Crystal & Case & Theory & Remark & Result \\
\hline
first transition state in the aqueous oxidation of the Ga-As bond of Ga(OH)2(H2O)-AsH2 (a cluster model of GaAs) by H2O2 & 3 further explicit waters, etchant at 1 mol/L, multistep oxidation; at this point: As-O forms, O-O breaks and 2 H transfers & B3LYP-D4/C-PCM & - & interatomic distance r(Ga-As) for the bond to the departing group 2.434 Å; magnitude of the unstable-mode frequency 541 1/cm \\
amorphous Si3N4 with 4.3 NH2 and 4.3 NH per nm² & reaction [C2H3O2]* + WCl5 → Cl* + [C2H3O2]WCl4 at a full inhibitor layer of acetic acid (bound by AcOH + NH2* → C2H3O2* + NH3; 4.3 per nm²), 1.16 nm² cell, gas at 10 Pa & transition-state theory on optB88-vdW//r2SCAN+rVV10 & not checked against measurements; its edge-sharing tetrahedra may be unusually reactive; one patch of a glass that a learned potential made; the slab has a lower form; with estimated vibrations & k_B T² d ln k/dT for the reaction from the adsorbed state at 400 °C 1.24 eV; log10 k_fwd (k_fwd in s⁻¹, adsorbed reactant) at 400 °C 4.0; log10 of the reaction probability at 400 °C -6.2 \\
gas-phase ion-pair formation e⁻ + triaz → (CH3)2CHNNN⁻ + iPr⁺ + e⁻ & parent molecule: the neutral radical of the 1,3-diisopropyltriazenido ligand & ωB97M-V//ωB97X-D3(BJ) & not checked against measurements & minimum energy thermochemically required for the reaction at 0 K 7.85 eV \\
H_i in a-InGaZnO4 (quench rate 3 K/ps) & number of atoms: 168, sample index: 8, Fermi level: CBM, reference: ½H2 & HSE06 (relaxed in HSE06) & a learned potential made the glass; not checked against measurements & min. E_f over sites (charge state +1) -0.93 eV; formation energy of the charge -1 defect at its most stable site, with only hydrides counted in the -1 state 0.60 eV \\
interstitial O near the a-HfO2/a-InGaZn4O7 interface & 0.5 Å into the amorphous InGaZn4O7 from interface 1, bonded to 1 Ga + 1 Hf + 1 O at charge 0, bonded to 1 Ga + 1 Hf + 2 Zn at charge -2 & HSE & one site in one model; a metastable level; the glass itself may hold the carrier; this method missed its lab check & E_t − E_v (0/-1), a-InGaZn4O7 2.21 eV; CTL (0/-1) depth below the a-InGaZn4O7 CBM 0.27 eV; E_t − E_v (0/-1), a-HfO2 1.91 eV; CTL (0/-1) depth below the a-HfO2 CBM 3.65 eV; E_t − E_v (-1/-2), a-InGaZn4O7 1.71 eV; CTL (-1/-2) depth below the a-InGaZn4O7 CBM 0.76 eV \\
gaseous ZnEt2(NH3) & - & PBE0-D3(BJ) & - & central-atom-to-ligand Zn-C distance 1.969 Å; central-atom-to-ligand Zn-N distance 2.338 Å; IAO atomic charge at the Zn center 1.21 e; central-atom Zn charge from Bader charge analysis 0.85 e \\
Ga-Zn-O in the amorphous phase (Ga:Zn at. ratio 1:2) & Ga atom (bonded to 4 O at 1.80 to 1.90 Å) (the lower in coupling of 2 such), undefected host, quenched structure no. 1 & HSE06 on r2SCAN geometries & such values missed their lab check; a learned potential made the glass & gallium-71 quadrupolar coupling C_Q 15.8 MHz \\
a-In–Ga–Zn–O with cation ratio In:Ga:Zn = 2:2:1 & Ga atom (bonded to 4 O; 3.82 Å from the defect) at interstitial H (charge -1; as H on metal; nearest metals Ga at 1.6 Å, In at 2.5 Å, Zn at 3.3 Å, Zn at 3.3 Å and In at 3.3 Å) & LAK on r2SCAN geometries & such values missed their lab check; a learned potential made the glass; usually not the lowest form at this charge & gallium-71 quadrupolar coupling C_Q -16.8 MHz \\